{"formula": "RaN2", "sg": "C2/c", "xc": "r²SCAN-L", "mean atomic volume [Å^3/atom]": 20}
{"formula": "CaZnSbH", "sg": "R-3m", "xc": "DFT (r2SCAN)", "mean atomic volume [Å^3/atom]": 21}
{"formula": "Sr3Ca3Pt3Ag2Au", "sg": "C2", "xc": "DFT (PBEsol)", "mean atomic volume [Å^3/atom]": 25}
{"formula": "AlBiO4", "sg": "P3121", "xc": "DFT (PBEsol)", "mean atomic volume [Å^3/atom]": 15}
{"formula": "Mg3Pd3Zn2", "sg": "Immm", "xc": "DFT (r2SCAN)", "mean atomic volume [Å^3/atom]": 15}
{"formula": "TiGeO4", "sg": "Cmmm", "case": "at 10 GPa", "xc": "rigid-ion Morse (force field)", "mean atomic volume [Å^3/atom]": 10}
{"formula": "Mg2Hg4Se5S", "sg": "Cm", "case": "+0.75% biaxial strain in the (100) plane", "xc": "BEEF-vdW", "mean atomic volume [Å^3/atom]": 30}
{"formula": "Mo2SSeTe2", "sg": "R3m", "case": "-2.4% biaxial strain in the (0001) plane", "xc": "DFT-LDA", "mean atomic volume [Å^3/atom]": 20}
{"formula": "PbRuTeO6", "sg": "P312", "case": "at 10 GPa", "xc": "vdW-DF2", "mean atomic volume [Å^3/atom]": 14}
{"formula": "TaVCN", "sg": "Imm2", "xc": "DFT (r2SCAN)", "mean atomic volume [Å^3/atom]": 10}
{"formula": "Tl2HSBr", "sg": "P21/m", "case": "-1% uniaxial strain along [100]", "xc": "DFT (r2SCAN)", "mean atomic volume [Å^3/atom]": 27}
{"formula": "HfAu3S4", "sg": "P-43m", "xc": "DFT (PBEsol)", "mean atomic volume [Å^3/atom]": 25}